Calculations on Cu3V2O8 in P-1 with PBE+U yield a lattice constant a of 5.171 Å, a lattice constant b of 6.311 Å and a lattice constant c of 6.549 Å.
When Si (diamond, Fd-3m) is measured, the density is 2.329 g/cm³ (300 K). Calculations on Si in C2/m with DFT (PBE) yield a lattice constant a of 13.93 Å, a lattice constant b of 3.872 Å, a lattice constant c of 6.369 Å, a density of 2.188 g/cm³, a mean distance to the nearest neighbour of 2.352 Å and a β of the conventional cell of 96.84 °.
With rev-vdW-DF2, we obtain for SbBN2 in P-3m1 (uniaxially strained by +3% along [0001]) a lattice constant a of 2.861 Å, a lattice constant c of 16.32 Å, a density of 4.611 g/cm³, a mean distance to the nearest neighbour of 1.843 Å, a shortest distance from B to its first shell of neighbours of 1.652 Å and a longest distance from B to its first shell of neighbours of 1.652 Å.
Calculations on ZrTiGe2Si2 in F222 with DFT (PBE) yield a lattice constant a of 5.070 Å, a lattice constant b of 8.686 Å, a lattice constant c of 8.939 Å, a density of 5.746 g/cm³, a mean distance to the nearest neighbour of 2.658 Å and a shortest distance from Si to its first shell of neighbours of 2.647 Å.
With r2SCAN meta-GGA, we obtain for a sheet of TiSnSSe3 a lattice constant a of 3.648 Å, a lattice constant b of 6.473 Å, a mean distance to the nearest neighbour of 2.541 Å, a height between the outermost atoms of 3.103 Å, a shortest distance from S to its first shell of neighbours of 2.413 Å and a longest distance from S to its first shell of neighbours of 2.590 Å.
Calculations on PdNi5 in R32 (no spin) with DFT (PBE) yield a lattice constant a of 4.399 Å, a lattice constant c of 12.55 Å, a density of 9.472 g/cm³ and a mean distance to the nearest neighbour of 2.514 Å.
Calculations on WMo3S3Te5 in Pm (pressure: 2 GPa) with rev-vdW-DF2 yield a lattice constant a of 5.786 Å, a lattice constant b of 3.366 Å, a lattice constant c of 13.53 Å, a density of 7.603 g/cm³, a mean distance to the nearest neighbour of 2.535 Å and a shortest distance from Te to its first shell of neighbours of 2.706 Å.
Calculations on Cs2TlMnF6 in Fm-3m with DFT (PBEsol) yield a lattice constant a of 9.122 Å, a density of 5.592 g/cm³ and a mean distance to the nearest neighbour of 2.276 Å.